Calculated properties

| formula | symmetry | system | method | remark | result |
|---|---|---|---|---|---|
| bare rutile-phase TiO2(110) slab | - | reaction Ti(OiPr)* + iPrOH(g) → Ti(OiPr)2* + H* (on O) at a top Ti atom (originally bonded to 5 O), cell area 1.15 nm² | r2SCAN+rVV10 | not checked against measurements; a state may be metastable; sensitive to the slab's thickness | reaction energy of the ligand uptake step -0.10 eV |
| unsupported (0001)-oriented slab of 8 cation layers from the P-3m1 hexagonal polymorph of La2O3 | - | indices defined for lattice constants 3.9, 3.9, 6.1 Å, nothing adsorbed | HSE06 on r2SCAN+rVV10 geometries | this method missed its lab check; the k-mesh can miss a band edge | ionization energy from the bulk VBM averaged over both surfaces 6.29 eV |
| amorphous ternary oxide containing indium and zinc in a mole ratio of 5 to 1 | - | In atom (bonded to 5 O at 2.11 to 2.28 Å), pristine structure from quench run 4 | LAK on r2SCAN geometries | such values missed their lab check, which had only other elements; a learned potential made the glass | C_Q (e²qQ/h) of ¹¹⁵In 302 MHz |
| adsorbate-free rutile-type SnO2(110) | - | ordered monolayer of the alcohol C4H10O (R-OH → RO* + H*, R = butyl, H* on a surface anion), Γ = 3.11 molecules nm⁻², 2/cell | BEEF-vdW on rev-vdW-DF2 geometries | not checked against measurements; sensitive to the slab's thickness | grafting energy per molecule from the vapour onto the ungrafted surface (favourable when negative) -1.55 eV |
| antipolar orthorhombic (Pbca) HfO2 doped with 12.5 cat.% Ce | - | on a (001) polar-phase template at +2% epitaxial strain, in its own energetically favored orientation, one Hf28Ce4O64 quasirandom configuration | r2SCAN | not checked against measurements | shortest axis of the pseudocubic unit cell 4.989 angstrom; length of the middle pseudocubic axis 5.187 angstrom; pseudocubic long-axis length 5.395 angstrom |
| cubic RuTi | Pm-3m | Sn diffusion via vacancies, substitutional on the Ru site, paired with V_Ru | r2SCAN | a structure wasn't relaxed in its final electronic state | Bader charge on Sn at the saddle point -0.84 e; transition-state tin magnetic moment 0 Bohr magnetons; transition-state relaxation volume 9.4 Å³; nearest tin-titanium distance at the transition state 2.75 angstrom; nearest tin-ruthenium distance at the transition state 2.99 angstrom |
| zinc-blende GaAs | F-43m | Cu on Ga's site next to interstitial Li, in its lowest form at each charge | HSE06 | - | trap level E_t − E_v (−1/0) 0.14 eV; pressure dependence of the (0/-1) level above E_V, d(E_T − E_V)/dP 0 meV/GPa; pressure coefficient of the energy separation from the (0/-1) level up to the CBM 117 meV/GPa |
| diamond-cubic Ge | - | Sb-vacancy complex, at the measured lattice, charge -2, spin 1/2, about Cs symmetry, nucleus: Ge with 4 Ge at 2.46 to 2.52 Å, 4.46 Å from the atom with the most spin, mean of 2 alike | r2SCAN on HSE06 geometries | probably depends on the cell's size; the isotropic part lacks core polarization | isotropic hyperfine coupling A_iso of the ⁷³Ge nucleus -5.52 MHz; ⁷³Ge axial hyperfine parameter b (defined by A∥ = a + 2b) -0.84 MHz |
| Mo(110)/w-Al0.67Sc0.33N(0001)/Mo(110) capacitor in short circuit | - | 8 cation planes thick, ordered alloy with zigzag chains of the rarer cation, bcc Mo strained to fit the film, abrupt single-domain model, with Ru in place of the metal of the electrode's first plane at its top interface, at the top electrode | r2SCAN+rVV10 | this method missed its lab check; an electrode reconstructed; includes any change in the interface's bonding | Φ_n(P away from electrode) − Φ_n(P toward electrode) 0.29 eV; effective screening length of the electrodes 0.012 angstrom |
| 2H-AlN | - | Al-site Ti, defect charge -1, spin moment 2 μ_B, concentration 1·10²⁰ cm⁻³, neglecting scattering by free electrons and holes | HSE06 (partly with r2SCAN force constants) + T-matrix and Boltzmann transport | the same calculation in r2SCAN missed its lab check on dopants that give free carriers; the defect's scattering is probably a little low; leaves out scattering by the defect's spin or reorientation | average phonon-defect scattering rate at 2 THz due to force-constant changes only 0.70 ns⁻¹; average phonon-defect scattering rate at 3 THz due to force-constant changes only 5.8 ns⁻¹; average phonon-defect scattering rate at 4 THz due to force-constant changes only 100 ns⁻¹; average phonon-defect scattering rate at 6 THz due to force-constant changes only 110 ns⁻¹; average phonon-defect scattering rate at 8 THz due to force-constant changes only 91 ns⁻¹; average phonon-defect scattering rate at 12 THz due to force-constant changes only 70 ns⁻¹ |
| α-quartz SiO2 | P3221 | B on Si's site next to S on O's site, charge 0, spin 1/2, about C1 symmetry, nucleus: O with 2 Si at 1.61 Å, 3.19 Å from the atom with the most spin | r2SCAN on HSE06 geometries | - | C_Q(¹⁷O) -5.26 MHz; site spin magnetisation (Voronoi-cell integration) 0.017 electrons |
| aqueous cleavage of the Si-H bond of SiH-H on an edge of a ten-atom cage cut from silicon and capped with H, as on a (100) face (a cluster model of silicon) by water (helped by NH3) | - | associative pathway, 3 additional explicit waters, etchant concentration 1 mol/L | r2SCAN-D4/SMD//B3LYP-D4 | this method missed its lab check; the change with temperature is unreliable | log₁₀(k_TST/s⁻¹) per bond (80 °C, [etchant] = 1 M) -0.5 |
| cubic TiC | Fm-3m | I bound to the C vacancy | RPBE on rescaled r2SCAN geometries | not checked against measurements; the small cell strains the interstitial, raising its energy; the small cell strains the trapped impurity, raising its energy | common logarithm of the vacancy content per matrix atom that puts half of the I in I–vacancy complexes at 100 °C -43.9; common logarithm of the vacancy content per matrix atom that puts half of the I in I–vacancy complexes at 400 °C -23.8; common logarithm of the vacancy content per matrix atom that puts half of the I in I–vacancy complexes at 800 °C -14.5 |
| monoclinic ZrO2 | - | O-site N adjacent to O-site N, charge +2, spin 1, on the O site with 3 Zr at a mean 2.09 Å and the O site with 3 Zr at a mean 2.09 Å, about C1 symmetry, nucleus: O with 3 Zr at 2.07 to 2.12 Å, 2.67 Å from the atom with the most spin | r2SCAN on HSE06 geometries | the ground state is unsure; in a test radical the isotropic part was over 25% off the all-electron value | ¹⁷O isotropic hyperfine coupling constant -4.74 MHz; anisotropic ¹⁷O hyperfine coupling constant b (A∥ = a + 2b) -2.18 MHz |
| product complex (PC) for the ligand exchange Ti(CH3)3Cl(g) + Al(CH3)3(g) → Ti(CH3)4(g) + Al(CH3)2Cl(g) | - | total electron spin 0 | PBE0-D3(BJ)//ωB97X-D3(BJ) | not checked against measurements | 298 K enthalpy referenced to the isolated reactants -35.1 kJ mol⁻¹ |
| aqueous cleavage of the Si-C bond of Si(OH)F2-CH2SiH3 (a cluster model of SiC or SiCO) by water (helped by NH3) | - | associative pathway, 3 additional explicit waters, etchant concentration 1 mol/L | ωB97M-V/C-PCM//B3LYP-D4 | this method missed its lab check | Gibbs free energy of the reactant complex relative to the separated reactants at 25 °C 2.0 kJ mol⁻¹; Gibbs free energy of the first transition state (Si-O bond formation and H transfer) relative to the separated reactants at 25 °C 44.6 kJ mol⁻¹; Gibbs free energy of the intermediate (adduct) relative to the separated reactants at 25 °C -2.5 kJ mol⁻¹; Gibbs energy of the Si–C cleavage/H-transfer transition state (TS2) at 25 °C measured from the reactants at infinite separation 133.0 kJ mol⁻¹; ΔG(separated reactants → product complex) at 25 °C -90.3 kJ mol⁻¹ |
| surface obtained by adding 7.2 H atoms per nm² to bare Mo(110) | - | recoil ejection of Mo from the surface, kick along the outward normal to Mo, 10 Mo-Mo and 2 Mo-H bonds to the surface, 1.11 Å below the highest atom, 0.84 nm² cell at 0 K, one trajectory at 8.211 eV recoil | r2SCAN molecular dynamics | - | F_restoring on Mo at t = 139.39 fs 0.88 eV/Å; F_restoring on Mo at t = 178.99 fs 0.40 eV/Å |
| gas-phase reaction Mn(NH2)(CO)3⁻ → Mn(NH2)(CO)2⁻ + CO | - | - | ωB97M-V//ωB97X-D3(BJ) | not checked against measurements; unsure, as CCSD(T) disagrees; the double hybrid and the other functionals disagree; a ground state's spin is unsure; spin-contaminated | dissociation energy at 0 K 1.13 eV |
| an As vacancy with added O near the interface of Al2O3 on cation-terminated In0.5Ga0.5As(001) | - | 2.0 Å into the In0.5Ga0.5As from interface 1, the upper cation-terminated (001) face of In0.5Ga0.5As against Al2O3 | HISS | one site in one model; one charge is only metastable; includes a wider rearrangement of the stack; the same calculation in HSE06 missed its lab check | +1/0 trap level above the In0.5Ga0.5As valence band edge 1.29 eV; +1/-1 trap level above the In0.5Ga0.5As valence band edge 1.06 eV |
| elementary step CH3OH* → CH2OH* + H* on CO-covered Ru(0001) with 9.8 preadsorbed CO per nm² | - | A = 1.02 nm² | RPBE//rev-vdW-DF2 | any barrier to entering the layer is left out | apparent activation energy relative to the gas-phase reactant 1.46 eV |
| Mo substituting for Co at the coincidence interface of Si-terminated CoSi2(111) with Ru(0001) | - | most stable site, one solute atom per 0.86 nm², matched at 7:13 surface cells, rotated by 5.2°, Ru strained by 2% and 2% | r2SCAN | an idealized interface, with no sites tried inside the Ru | closest Mo-Si separation at the solute atom 2.54 angstrom; closest Mo-Ru separation at the solute atom 2.79 angstrom; Mo solute charge from Bader analysis 0.31 e; Voronoi cell volume of the Mo solute 14.4 Å³ |
| free-standing (112) slab of tetragonal (P42/nmc) HfO2 with 8 cation layers | - | indexed with a = 3.6 Å, b = 3.6 Å, c = 5.2 Å, coverage of 1 NH3 per 36 Å² on each surface | r2SCAN+rVV10 | not checked against measurements; it may have no barrier to the lower form; sensitive to the arrangement of H; only metastable | distance between cation planes 1 and 2, counting from the side with the higher vacuum potential 1.632 angstrom; distance between cation planes 2 and 3, counting from the side with the higher vacuum potential 1.884 angstrom; distance between cation planes 3 and 4, counting from the side with the higher vacuum potential 1.795 angstrom; distance between cation planes 4 and 5, counting from the side with the higher vacuum potential 1.819 angstrom; distance between cation planes 5 and 6, counting from the side with the higher vacuum potential 1.802 angstrom; distance between cation planes 6 and 7, counting from the side with the higher vacuum potential 1.891 angstrom |
| polar orthorhombic (Pca21) ZrO2 with Zn on 6.25% of the cation sites and W on 6.25% of the cation sites | - | stress-free, one quasi-random Zr28Zn2W2O64 cell, uniform polarization reversal with the polar and spacer layers swapping roles | r2SCAN | the same calculation in r2SCAN+rVV10 missed its lab check; another path to the same state is lower; real films switch at far lower fields | intrinsic coercive field from the maximum slope of the switching path, forward 8.1 MV/cm; E_c,int from the path's maximum slope, backward direction 5.6 MV/cm |
| H-decorated V_O near the interface between the (001) face of monoclinic HfO2 and amorphous SiO2 | - | defect depth 5.9 Å from interface 1, host m-HfO2 | TASK | one site in one model; shallow levels aren't counted; the passivant doesn't stay bonded at the defect; includes a wider rearrangement of the stack; its depth differs with its charge | stable charge q for E_F at the VBM of monoclinic HfO2 3 e; charge state of lowest formation energy, Fermi level at the CBM of monoclinic HfO2 -1 e |